Calculated properties

According to HSE06-D3(BJ)//r²SCAN+rVV10, the etch step (*Si)(*SiH)2Si• + SF4(g) → (*Si)(*SiH)2SiF + SF3(g) (the dangling bond taking F from SF4) on H-covered Si(110) with one adatom bound to each topmost Si (1.25 nm² surface cell) (remark: its k-points omit Γ, so the gap may be too wide) has a computed gap of the thin slab with its surface states (before the step) of 1.57 eV, a highest occupied level of the slab (before the step, relative to vacuum) of -5.28 eV, a lowest unoccupied level of the slab (before the step, relative to vacuum) of -3.71 eV and a computed gap of the thin slab with its surface states (at the transition state) of 1.58 eV.
According to HSE06-D3(BJ)//r²SCAN+rVV10, the etch step (*O)2Si(OH)2 + H2O(g) → (*O)Si(OH)3 + *OH (H2O breaking the Si-O back bond, with a neighbouring group of the surface as the proton's relay; once the site has reacted with 1 H2O) on α-SiO2 (quartz) (10-10) with 7.6 vicinal Si–OH per nm² (1.31 nm² surface cell) has a computed gap of the thin slab with its surface states (before the step) of 7.45 eV, a highest occupied level of the slab (before the step, relative to vacuum) of -9.45 eV, a lowest unoccupied level of the slab (before the step, relative to vacuum) of -2.00 eV, a computed gap of the thin slab with its surface states (at the transition state) of 7.11 eV and a computed gap of the thin slab with its surface states (with the products adsorbed) of 7.13 eV.